Simulation summary

With HISS, we obtain for CeNi (Cmcm) (+0.5% uniaxial strain along [010]) an electronic DOS in a window of about ±0.2 eV centered on the Fermi energy of 0.604 states/eV per atom and a Fermi-surface average of vF of 3.249 10⁵ m/s.

With r²SCAN, we obtain for monoclinic CoPd2IrGe8 (C2) (at 3 GPa) an electronic DOS in a window of about ±0.4 eV centered on the Fermi energy of 0.282 states/eV per atom.

Calculations on orthorhombic Cs3RbPd2H4 (Amm2) with PBEsol yield a mean atomic volume of 25.0 Å³ per atom.

Calculations on trigonal Zn6STe5 (P3m1) with r²SCAN yield a harmonic mean of the directional hole effective masses of 0.291 mₑ.

With r²SCAN, we obtain for monoclinic MoCo2PtSi5 (Cm) a ΔHf of -0.38 eV atom⁻¹.

With HSE06, we obtain for tetragonal Zn2STe (I-42d) a theoretical energy band gap of 2.50 eV. Measurements on ZnS0.5Te0.5 (alloy) find a band gap of 2.36 eV.

With PBEsol, we obtain for Sr3PbS4 (P4/mmm) a ΔHf of -1.79 eV atom⁻¹.

With r²SCAN, we obtain for rhombohedral Mg3Hg2SeTe4 (R3m) an electron effective mass of 0.09 mₑ.

Calculations on Sc3PBi2 (P-3m1) with MS0 (remark: doubtful: it includes the strain energy of another functional's geometry) yield a ΔHf of -1.01 eV atom⁻¹.

Calculations on tetragonal W5Mn3 (I4/mmm) (on the lattice of Fe5Mn3) with HSE12 (remark: doubtful: it relaxed to a cell whose proportions differ from the given one's by over 8%) yield an electronic DOS in a window of about ±0.2 eV centered on the Fermi energy of 0.486 states/eV per atom.

Calculations on tetragonal TiSiO4 (I41/a) (+4.5% uniaxial strain along [110], other dimensions held) with PBEsol yield a theoretical lowest direct band-gap energy E_dir of 2.326 eV.

With r²SCAN, we obtain for Nb3Zr2W3 (Immm) (on the lattice of Nb3V2W3) an electronic DOS in a window of about ±0.2 eV centered on the Fermi energy of 0.847 states/eV per atom, a shear modulus (VRH average) of 75.67 GPa, a VRH Young's modulus of 207.8 GPa, a Poisson's ratio (Voigt–Reuss–Hill average) of 0.373, a longitudinal sound velocity vl (polycrystalline) of 5.342 km s⁻¹ and a polycrystalline transverse sound velocity of 2.401 km s⁻¹.

Calculations on orthorhombic Co3PdNi2 (Amm2) with PBEsol yield a ΔHf of 0.04 eV atom⁻¹.

With HSE06, we obtain for Rb2AuBi (Cmcm) (remark: doubtful: it includes the strain energy of another functional's geometry) a ΔHf of -0.46 eV atom⁻¹.

With optPBE-vdW, we obtain for body-centered tetragonal In an electronic DOS in a window of about ±0.2 eV centered on the Fermi energy of 0.474 states/eV per atom and a Fermi-surface average of vF of 13.67 10⁵ m/s.

With PBEsol, we obtain for Rb3TaSe4 (I-43m) a harmonic mean of the directional hole effective masses of 1.166 mₑ.